Simulation summary

We ran r2SCAN+rVV10 on Sc2HfSe4 (P21/m) (wavelength: 633, thickness: 200) and found that its polarization contrast in reflectance at 633 nm is 7 points.

When HfTa15O35 (Amm2) (wavelength: 633, thickness: 10) is calculated with GGA-PBEsol, the polarization contrast in reflectance at 633 nm is 17 points, the ⟨σ_abs⟩/V over the 400–700 nm band for a small sphere in H₂O is 7.3 μm² per μm³, the ⟨σ_abs⟩/V over the 700–1350 nm band for a small sphere in H₂O is 27.6 μm² per μm³ and the average interband ε2 from 800 to 2500 nm is 1.5.

We ran r²SCAN on Li2PtH2 (I4/mmm) (wavelength: 633, thickness: 10) and found that its polarization contrast in reflectance at 633 nm is 72 points.

When BaPt2B (No. 127) (wavelength: 633, thickness: 10) is calculated with GGA-PBEsol, the polarization contrast in reflectance at 633 nm is 17 points.

When BaHf3S6 (No. 12) (wavelength: 633, thickness: 10) is calculated with GGA-PBEsol, the polarization contrast in reflectance at 633 nm is 9 points, the ⟨σ_abs⟩/V over the 400–700 nm band for a small sphere in H₂O is 10.0 μm² per μm³, the ⟨σ_abs⟩/V over the 700–1350 nm band for a small sphere in H₂O is 16.8 μm² per μm³ and the average interband ε2 from 800 to 2500 nm is 0.2.

When NaPtB (No. 187) (wavelength: 633, thickness: 10) is calculated with GGA-PBEsol, the polarization contrast in reflectance at 633 nm is 73 points and the redness minus yellowness (a* − b*) is 34.

We ran GGA-PBEsol on NaSrAu2 (No. 225) (wavelength: 633, thickness: 10) and found that its polarization contrast in reflectance at 633 nm is 0 points.

When Li2RhBi (No. 216) (wavelength: 633, thickness: 10) is calculated with GGA-PBEsol, the polarization contrast in reflectance at 633 nm is 0 points, the ⟨σ_abs⟩/V over the 400–700 nm band for a small sphere in H₂O is 28.5 μm² per μm³, the ⟨σ_abs⟩/V over the 700–1350 nm band for a small sphere in H₂O is 10.1 μm² per μm³ and the average interband ε2 from 800 to 2500 nm is 13.1.

When CsOs2B2 (I4/mmm) (wavelength: 633, thickness: 10) is calculated with r²SCAN, the polarization contrast in reflectance at 633 nm is 7 points.

We ran r2SCAN+rVV10 on Sr14C38P7 (P-3) (wavelength: 633, thickness: 10) and found that its polarization contrast in reflectance at 633 nm is 9 points.

When Na20Sr6P3 (No. 147) (wavelength: 633, thickness: 10) is calculated with r²SCAN, the polarization contrast in reflectance at 633 nm is 3 points.

When In3TaF6 (No. 2) (wavelength: 633, thickness: 10) is calculated with r²SCAN, the polarization contrast in reflectance at 633 nm is 38 points.

When CsRb2 (No. 194) (wavelength: 633, thickness: 10) is calculated with r²SCAN, the polarization contrast in reflectance at 633 nm is 2 points.

We ran GGA-PBEsol on BaSb4Te3 (No. 123) (wavelength: 633, thickness: 10) and found that its polarization contrast in reflectance at 633 nm is 11 points.

We ran r²SCAN on K2Pd2In (No. 129) (wavelength: 633, thickness: 10) and found that its polarization contrast in reflectance at 633 nm is 1 points, its ⟨σ_abs⟩/V over the 400–700 nm band for a small sphere in H₂O is 68.1 μm² per μm³, its ⟨σ_abs⟩/V over the 700–1350 nm band for a small sphere in H₂O is 12.4 μm² per μm³ and its average interband ε2 from 800 to 2500 nm is 9.5.

When Li3Ge (No. 225) (wavelength: 633, thickness: 10) is calculated with GGA-PBEsol, the polarization contrast in reflectance at 633 nm is 0 points.

When CaPtN (No. 123) (wavelength: 633, thickness: 10) is calculated with GGA-PBEsol, the polarization contrast in reflectance at 633 nm is 57 points.

When Li2Hg3PbBi4 (No. 123) (wavelength: 633, thickness: 10) is calculated with GGA-PBEsol, the polarization contrast in reflectance at 633 nm is 3 points.

We ran GGA-PBEsol on Na2Sr2Hg (No. 123) (wavelength: 633, thickness: 10) and found that its polarization contrast in reflectance at 633 nm is 1 points.

We ran r2SCAN+rVV10 on Ca3SnN (No. 62) (wavelength: 633, thickness: 10) and found that its polarization contrast in reflectance at 633 nm is 11 points.